Relaxed structures from a DFT study of the reaction Si-O + HCl → Si-Cl + H-O of one molecule with one Si-O bond in densified amorphous SiO2

They can include metastable forms, forms that only their symmetry keeps from distorting, and reference structures, such as a clean host or a free molecule. Many lattices were held, and may come from another functional. Learned potentials proposed many of the starting structures, and made any amorphous part.

A cell of the film after the reaction (1 Cl, 1 H, 80 O and 40 Si atoms), relaxed in r2SCAN+rVV10:
122
Lattice="11.6234 0.0906 0.259 0.0904 11.5433 0.0613 0.2577 0.0602 11.6599" pbc="T T T"
Si 0.765 8.486 0.149
O 5.466 3.832 0.807
O 4.206 6.833 0.844
O 8.405 1.34 0.972
O 1.105 3.107 1.107
O 6.583 9.352 1.138
O 9.668 5.829 1.183
O 0.841 7.337 1.29
H 8.98 10.073 1.327
Si 3.577 0.362 1.351
O 4.823 1.39 1.54
Si 4.864 2.944 2.03
O 4.018 10.446 1.978
O 2.288 0.956 2.131
O 9.755 3.275 2.17
O 8.629 10.419 2.174
Si 9.201 1.762 2.332
Si 1.908 2.514 2.381
Si 9.346 4.834 2.432
O 3.333 3.316 2.452
Si 4.257 6.75 2.476
O 10.328 0.603 2.556
Si 7.1 9.892 2.582
O 7.758 4.89 2.674
Si 1.484 7.302 2.788
Cl 10.362 8.701 2.836
O 2.755 6.297 2.874
O 1.962 8.845 2.95
O 5.382 5.806 3.117
O 4.469 8.235 3.121
Si 3.427 9.48 3.118
O 5.791 3.256 3.328
Si 10.168 10.707 3.416
O 6.627 11.223 3.41
O 8.187 1.719 3.626
Si 6.475 4.711 3.617
O 0.998 2.577 3.713
O 10.102 5.365 3.748
O 7.037 8.685 3.655
O 0.569 6.767 3.974
O 11.546 10.673 4.271
Si 7.647 0.377 4.377
O 3.319 10.396 4.426
O 9.002 10.907 4.546
Si 10.859 6.254 4.859
O 6.979 4.886 5.142
Si 6.506 8.707 5.19
Si 0.998 2.108 5.272
O 9.954 7.473 5.405
O 1.153 0.523 5.548
O 5.543 9.946 5.547
Si 0.359 10.712 5.527
O 5.759 7.343 5.633
O 4.27 0.841 5.718
Si 4.178 10.789 5.722
O 7.132 0.531 5.889
O 2.323 2.738 5.933
O 1.129 9.369 5.986
O 11.21 5.314 6.127
O 7.801 8.852 6.132
O 3.283 7.857 6.212
O 11.268 2.701 6.254
Si 3.666 2.092 6.546
O 4.742 3.294 6.47
O 8.982 3.934 6.605
Si 7.72 4.947 6.588
Si 8.94 7.814 6.604
Si 4.68 7.328 6.843
O 10.746 10.935 6.803
Si 10.581 4.023 6.876
Si 2.375 8.998 6.909
O 8.265 6.412 7.038
O 3.338 10.307 7.03
O 4.378 5.831 7.303
Si 7.15 0.21 7.482
Si 5.031 4.402 7.61
O 6.627 4.576 7.711
O 9.689 8.618 7.785
Si 9.964 10.211 8.002
O 3.372 1.613 8.081
O 6.879 1.693 8.102
O 5.21 8.259 8.072
O 6.039 10.791 8.089
O 8.596 11.071 8.107
O 1.904 8.445 8.338
O 10.866 4.138 8.466
O 0.94 5.957 8.698
O 4.308 3.86 8.948
Si 5.472 9.57 9.002
O 10.868 10.224 9.331
Si 3.813 2.389 9.433
Si 1.721 7.214 9.355
Si 11.384 5.13 9.636
Si 6.669 1.979 9.683
O 4.078 10.009 9.695
O 3.183 6.931 10.017
O 1.505 11.066 10.032
O 5.122 1.662 10.076
O 6.587 9.19 10.148
O 6.983 3.474 10.152
O 10.096 5.939 10.232
O 7.737 0.997 10.342
O 2.597 2.599 10.466
O 5.367 5.587 10.543
O 0.689 7.684 10.492
O 0.483 4.214 10.571
Si 11.551 10.869 10.633
Si 2.908 10.505 10.687
O 10.488 0.598 10.933
Si 6.461 4.585 11.192
Si 3.959 6.09 11.171
Si 8.898 0.499 11.308
Si 1.828 3.748 11.33
O 8.706 10.416 11.338
O 8.585 7.846 11.415
Si 7.639 9.172 11.371
O 3.445 0.176 11.473
O 7.779 5.413 11.538
Si 9.119 6.297 11.483
O 2.907 4.93 11.584
O 2.483 9.263 11.656
O 11.564 9.873 11.95

A cell of the film with the gas or its products, at a minimum along the reaction's path (1 Cl, 1 H, 80 O and 40 Si atoms), relaxed in r2SCAN+rVV10:
122
Lattice="11.6234 0.0906 0.259 0.0904 11.5433 0.0613 0.2577 0.0602 11.6599" pbc="T T T"
Si 0.695 8.531 0.218
O 11.247 9.833 0.327
O 5.436 3.929 0.491
O 4.18 7.002 0.763
O 9.825 5.714 0.94
O 8.417 1.168 1.154
O 1.124 3.394 1.184
Si 3.628 0.518 1.312
O 6.882 9.119 1.304
O 4.885 1.539 1.455
O 0.553 7.596 1.52
Si 4.954 3.127 1.814
O 4.065 10.634 2.008
O 2.344 1.18 2.05
O 9.684 3.276 2.209
O 3.458 3.519 2.348
Si 9.439 4.898 2.288
Si 9.225 1.737 2.434
Si 2.018 2.737 2.376
Si 4.227 6.937 2.395
O 7.878 5.241 2.484
O 9.118 9.727 2.471
O 10.396 0.586 2.635
Si 7.491 9.593 2.73
O 2.713 6.499 2.816
Si 1.444 7.517 2.88
O 6.009 3.526 2.964
O 5.385 5.991 2.975
O 2.026 9.024 2.966
O 4.499 8.386 3.096
Si 3.492 9.655 3.136
Si 6.584 4.99 3.396
Si 10.097 10.677 3.365
O 6.959 11.012 3.398
O 10.278 5.476 3.533
O 8.269 1.663 3.754
O 1.239 2.78 3.792
O 7.084 8.493 3.852
O 0.544 7.004 4.098
O 11.331 9.939 4.077
Si 7.745 0.283 4.48
O 3.367 10.563 4.454
O 9.205 10.988 4.675
O 0.611 0.398 4.836
Si 10.812 6.351 4.775
O 7.132 5.198 4.912
Si 0.763 1.972 5.127
O 9.756 7.478 5.278
Si 6.458 8.657 5.336
Cl 6.298 2.511 5.426
Si 11.802 10.548 5.523
O 5.467 9.897 5.637
O 5.696 7.301 5.8
O 1.188 9.34 5.815
Si 4.146 10.803 5.834
H 7.485 2.6 5.911
O 7.237 0.123 6.004
O 4.202 0.848 5.99
O 11.016 2.713 5.962
O 11.067 5.356 6.026
O 1.85 2.092 6.301
O 3.255 7.899 6.32
O 7.735 8.86 6.309
Si 7.599 5.051 6.464
O 4.014 3.42 6.595
O 8.837 3.976 6.583
Si 8.903 7.791 6.623
Si 10.47 4.028 6.737
Si 3.354 1.957 6.819
O 10.782 10.736 6.761
Si 2.282 9.024 6.927
Si 4.608 7.338 7.003
O 8.213 6.41 7.103
O 3.224 10.337 7.095
O 6.355 4.588 7.375
O 4.158 5.889 7.497
Si 4.766 4.421 7.619
Si 7.317 11.569 7.671
O 9.781 8.497 7.781
Si 10.044 10.09 8.036
O 7.006 1.561 8.121
O 5.217 8.225 8.211
O 10.955 4.079 8.289
O 1.674 8.519 8.324
O 6.092 10.698 8.28
O 8.684 10.936 8.254
O 3.33 1.552 8.393
O 0.973 5.981 8.663
O 4.372 3.832 9.069
Si 5.501 9.488 9.189
Si 1.657 7.275 9.356
O 10.942 10.187 9.359
Si 11.45 5.054 9.496
Si 6.815 2.075 9.647
Si 3.93 2.377 9.649
O 6.985 3.664 9.849
O 4.073 9.941 9.799
O 3.173 7.116 9.929
O 10.139 5.854 10.037
O 1.515 11.069 10.1
O 5.313 1.686 10.155
O 6.58 9.083 10.349
O 7.993 1.347 10.421
O 0.578 4.126 10.421
O 5.378 5.818 10.402
O 0.702 7.623 10.608
Si 11.557 10.88 10.674
O 2.805 2.665 10.769
Si 2.908 10.501 10.759
Si 6.471 4.745 10.939
O 10.526 0.614 10.983
Si 3.967 6.275 11.07
Si 9.222 6.287 11.309
O 8.816 7.873 11.291
O 8.612 10.509 11.326
Si 8.943 0.517 11.388
Si 1.881 3.875 11.352
O 7.807 5.515 11.358
O 3.489 0.209 11.457
O 2.876 5.145 11.483
Si 7.781 9.128 11.456
O 2.431 9.289 11.752

A cell of the film with the gas or its products, at a minimum along the reaction's path (1 Cl, 1 H, 80 O and 40 Si atoms), relaxed in r2SCAN+rVV10:
122
Lattice="11.6234 0.0906 0.259 0.0904 11.5433 0.0613 0.2577 0.0602 11.6599" pbc="T T T"
Si 0.706 8.548 0.23
O 5.437 4.106 0.498
O 4.258 7.065 0.744
O 9.842 5.74 0.975
O 8.364 1.222 1.149
Si 3.606 0.618 1.261
O 4.851 1.673 1.25
O 1.12 3.564 1.262
O 6.925 9.055 1.304
O 0.565 7.687 1.578
Si 4.938 3.221 1.737
O 2.326 1.307 1.972
O 4.035 10.784 2.067
O 9.54 3.333 2.285
O 3.481 3.643 2.319
Si 9.439 4.968 2.343
Si 2.046 2.846 2.393
Si 4.274 7.034 2.378
Si 9.062 1.799 2.491
O 9.113 9.759 2.549
O 7.907 5.424 2.584
Si 7.492 9.537 2.743
O 10.244 0.684 2.775
O 2.761 6.608 2.791
O 6.057 3.594 2.9
Si 1.487 7.609 2.912
O 5.391 6.061 3.018
O 2.055 9.124 3.043
O 4.539 8.496 3.06
Si 3.527 9.766 3.192
Si 6.594 5.063 3.422
O 6.902 10.93 3.392
Si 10.001 10.754 3.488
O 10.352 5.484 3.56
O 7.996 1.716 3.739
O 1.327 2.823 3.833
O 7.104 8.411 3.85
H 5.59 2.536 3.889
Cl 4.776 1.516 4.122
O 0.623 7.027 4.124
O 11.274 10.028 4.128
Si 7.581 0.307 4.469
O 3.458 10.594 4.576
Si 10.91 6.344 4.805
O 9.066 11.063 4.774
O 0.779 0.383 4.858
O 7.054 4.964 4.97
Si 0.94 1.959 5.159
O 9.851 7.464 5.31
Si 6.489 8.57 5.34
Si 0.268 10.471 5.28
O 5.516 9.798 5.698
O 5.708 7.225 5.79
O 1.221 9.271 5.769
O 6.992 0.4 5.954
O 11.212 2.675 6.048
O 11.198 5.332 6.036
Si 4.203 10.674 6.006
O 2.098 2.066 6.257
O 7.769 8.799 6.29
O 3.22 7.703 6.399
O 4.36 0.595 6.526
O 8.987 3.924 6.513
Si 7.709 4.924 6.468
Si 8.952 7.759 6.626
O 4.365 3.203 6.681
Si 10.598 3.998 6.746
O 10.885 10.772 6.776
Si 2.242 8.868 6.927
Si 3.5 1.867 6.986
O 8.275 6.345 7.042
Si 4.647 7.246 7.024
O 3.225 10.12 7.171
Si 7.15 0.129 7.548
O 6.545 4.438 7.458
O 4.326 5.76 7.492
Si 4.956 4.311 7.686
O 9.777 8.546 7.775
Si 10.02 10.156 7.984
O 8.668 11.039 8.038
O 6.927 1.631 8.135
O 5.251 8.194 8.197
O 11.001 4.065 8.321
O 1.545 8.454 8.311
O 6.134 10.681 8.279
O 3.214 1.65 8.573
O 1.031 5.928 8.707
O 4.457 3.837 9.151
Si 5.537 9.468 9.176
Si 1.661 7.252 9.383
O 10.837 10.276 9.36
Si 11.489 5.027 9.533
Si 6.835 2.095 9.682
Si 3.957 2.419 9.779
O 4.116 9.928 9.814
O 7.04 3.675 9.938
O 3.209 7.173 9.889
O 10.185 5.846 10.065
O 1.51 11.027 10.059
O 5.345 1.69 10.213
O 6.624 9.065 10.338
O 8.052 1.337 10.365
O 5.422 5.901 10.355
O 0.609 4.111 10.468
O 0.737 7.575 10.665
Si 2.917 10.495 10.732
Si 11.546 10.893 10.663
O 2.896 2.763 10.945
Si 6.507 4.834 10.926
Si 4.014 6.353 11.047
O 10.551 0.632 11.055
Si 9.274 6.323 11.324
O 8.901 7.913 11.274
O 3.461 0.221 11.43
Si 8.955 0.544 11.408
Si 1.911 3.972 11.424
O 7.836 5.596 11.37
O 8.606 10.538 11.362
O 2.887 5.263 11.479
Si 7.819 9.13 11.452
O 2.443 9.301 11.751
O 11.501 9.882 11.954

A cell of the film with the gas or its products, at a minimum along the reaction's path (1 Cl, 1 H, 80 O and 40 Si atoms), relaxed in r2SCAN+rVV10:
122
Lattice="11.6234 0.0906 0.259 0.0904 11.5433 0.0613 0.2577 0.0602 11.6599" pbc="T T T"
Si 0.625 8.573 0.224
O 5.441 3.858 0.585
O 4.201 7.128 0.675
O 8.344 1.221 0.946
O 9.724 5.729 1.012
O 1.15 3.362 1.196
O 6.863 9.016 1.209
Si 3.532 0.473 1.3
O 4.808 1.469 1.469
O 0.426 7.681 1.55
Si 4.903 3.042 1.886
O 3.961 10.556 1.921
O 2.275 1.118 2.101
O 9.534 3.258 2.182
Si 9.034 1.723 2.314
Si 4.17 6.941 2.293
Si 1.965 2.683 2.418
O 3.412 3.44 2.42
Si 9.34 4.881 2.353
O 9.059 9.683 2.483
O 10.202 0.595 2.614
O 2.643 6.493 2.637
O 7.796 5.218 2.676
Si 7.431 9.476 2.652
O 5.267 5.897 2.789
Si 1.379 7.488 2.858
O 1.961 8.989 3.018
O 5.91 3.41 3.093
O 4.44 8.346 3.08
Si 3.434 9.619 3.105
O 6.816 10.858 3.31
Si 6.397 4.933 3.427
Si 9.968 10.692 3.388
O 7.913 1.569 3.483
O 10.293 5.415 3.538
O 7.026 8.35 3.749
O 1.101 2.759 3.78
O 0.583 6.875 4.105
O 11.252 10.019 4.073
Si 7.543 0.247 4.341
O 3.351 10.562 4.399
O 9.029 11.026 4.665
Si 10.83 6.257 4.801
O 0.662 0.39 4.921
O 6.531 5.198 5.002
Si 0.813 1.97 5.177
Cl 8.575 3.483 5.218
O 9.84 7.474 5.23
Si 6.404 8.601 5.226
O 5.492 9.896 5.518
Si 11.791 10.548 5.519
O 5.553 7.347 5.736
O 6.974 0.423 5.831
O 1.163 9.328 5.825
Si 4.171 10.778 5.757
O 4.324 0.803 5.914
O 2.06 2.184 6.149
O 11.012 5.29 6.099
O 11.149 2.662 6.208
O 7.699 8.793 6.17
Si 7.517 4.892 6.283
O 3.126 7.778 6.444
O 4.341 3.315 6.493
Si 8.864 7.725 6.497
Si 3.522 1.945 6.724
O 10.71 10.698 6.693
O 8.2 6.281 6.798
Si 2.258 9.031 6.946
Si 10.685 3.986 7.018
Si 4.566 7.303 7.003
O 3.263 10.304 7.02
Si 7.073 0.129 7.433
O 6.522 4.414 7.453
O 4.311 5.805 7.468
O 9.137 4.006 7.641
Si 4.921 4.341 7.59
O 9.63 8.473 7.721
Si 9.893 10.082 7.925
O 6.809 1.626 8.026
O 8.548 10.985 7.986
O 5.997 10.727 8.141
O 5.171 8.233 8.185
O 3.364 1.548 8.3
O 11.484 4.034 8.426
O 1.687 8.663 8.41
H 9.075 4.247 8.579
O 0.993 6.124 8.652
O 4.41 3.792 9.021
Si 5.46 9.534 9.112
O 10.778 10.188 9.268
Si 1.692 7.372 9.384
Si 6.73 2 9.601
Si 3.9 2.36 9.594
Si 11.602 5.142 9.591
O 4.052 9.983 9.789
O 3.205 7.1 9.908
O 7.001 3.549 9.953
O 10.14 5.746 10.045
O 1.447 11.037 9.994
O 7.903 1.12 10.206
O 5.243 1.636 10.164
O 6.582 9.14 10.241
O 5.416 5.744 10.433
O 0.661 4.361 10.607
O 0.717 7.61 10.646
Si 11.483 10.861 10.555
O 2.763 2.697 10.686
Si 2.838 10.518 10.711
O 10.48 0.618 10.858
Si 6.464 4.648 11.013
Si 4.019 6.288 11.054
O 8.77 7.799 11.176
Si 8.902 0.464 11.253
Si 9.2 6.227 11.312
O 8.648 10.432 11.309
O 3.345 0.246 11.438
Si 1.966 3.913 11.419
O 7.812 5.416 11.396
Si 7.766 9.08 11.364
O 3.014 5.131 11.574
O 2.36 9.327 11.734
O 11.427 9.905 11.892

A cell of the film after the reaction (1 Cl, 1 H, 80 O and 40 Si atoms), relaxed in r2SCAN+rVV10:
122
Lattice="11.6234 0.0906 0.259 0.0904 11.5433 0.0613 0.2577 0.0602 11.6599" pbc="T T T"
Si 0.629 8.568 0.219
O 5.442 3.863 0.596
O 4.206 7.109 0.688
O 8.347 1.225 0.939
O 9.717 5.736 1.016
O 1.147 3.36 1.201
O 6.861 9.026 1.204
Si 3.536 0.475 1.299
O 4.81 1.473 1.473
O 0.432 7.677 1.545
Si 4.905 3.045 1.896
O 3.967 10.558 1.921
O 2.278 1.119 2.099
O 9.529 3.263 2.178
Si 9.032 1.728 2.309
Si 4.174 6.934 2.308
Si 1.967 2.682 2.421
O 3.412 3.443 2.423
Si 9.334 4.886 2.356
O 9.057 9.693 2.479
O 10.202 0.603 2.615
O 2.644 6.492 2.649
Si 7.43 9.481 2.648
O 7.791 5.221 2.686
O 5.267 5.898 2.828
Si 1.381 7.491 2.856
O 1.962 8.993 3.011
O 5.908 3.411 3.107
O 4.441 8.348 3.082
Si 3.435 9.621 3.103
O 6.812 10.859 3.31
Si 9.967 10.699 3.387
O 7.906 1.569 3.472
Si 6.402 4.93 3.456
O 10.296 5.423 3.534
O 7.03 8.352 3.743
O 1.109 2.758 3.788
O 0.58 6.888 4.104
O 11.251 10.023 4.07
Si 7.539 0.25 4.337
O 3.348 10.563 4.398
O 9.027 11.032 4.664
Si 10.827 6.269 4.796
O 0.665 0.39 4.924
O 6.56 5.176 5.032
Si 0.817 1.968 5.184
Cl 8.609 3.477 5.19
O 9.835 7.48 5.229
Si 6.404 8.601 5.219
O 5.49 9.895 5.513
Si 11.794 10.546 5.517
O 5.554 7.343 5.722
O 6.971 0.43 5.828
O 1.164 9.322 5.819
Si 4.168 10.773 5.757
O 4.319 0.797 5.919
O 11.014 5.3 6.093
O 2.057 2.18 6.166
O 11.15 2.664 6.212
O 7.696 8.799 6.166
Si 7.56 4.866 6.316
O 3.129 7.766 6.438
O 4.344 3.308 6.496
Si 8.859 7.731 6.498
Si 3.524 1.94 6.733
O 10.713 10.698 6.689
O 8.197 6.29 6.808
Si 2.258 9.018 6.94
Si 10.669 3.994 6.997
Si 4.574 7.297 6.994
O 3.261 10.292 7.019
Si 7.071 0.133 7.429
O 6.534 4.394 7.466
O 4.328 5.8 7.464
O 9.097 4.047 7.598
Si 4.932 4.333 7.59
O 9.626 8.479 7.721
Si 9.893 10.087 7.923
O 6.808 1.629 8.027
O 8.549 10.993 7.98
O 5.997 10.728 8.136
O 5.175 8.232 8.174
O 3.37 1.541 8.309
O 11.426 4.034 8.427
O 1.68 8.643 8.4
H 9.025 4.289 8.537
O 0.999 6.099 8.662
O 4.414 3.787 9.021
Si 5.461 9.532 9.104
O 10.779 10.193 9.265
Si 1.694 7.358 9.383
Si 6.736 2.003 9.603
Si 3.906 2.358 9.6
Si 11.586 5.132 9.597
O 4.054 9.98 9.783
O 3.208 7.101 9.911
O 7.007 3.55 9.963
O 1.452 11.032 9.99
O 10.134 5.754 10.052
O 7.92 1.128 10.195
O 5.251 1.637 10.172
O 6.583 9.141 10.234
O 5.409 5.737 10.435
O 0.647 4.331 10.601
O 0.718 7.604 10.642
Si 11.488 10.859 10.553
O 2.769 2.696 10.693
Si 2.843 10.515 10.708
O 10.49 0.618 10.861
Si 6.462 4.65 11.021
Si 4.014 6.283 11.059
Si 8.91 0.468 11.248
O 8.769 7.806 11.176
Si 9.194 6.235 11.317
O 8.648 10.438 11.302
O 3.351 0.243 11.436
Si 1.958 3.906 11.419
O 7.805 5.428 11.401
Si 7.765 9.087 11.36
O 2.994 5.134 11.569
O 2.364 9.323 11.73
O 11.431 9.9 11.887
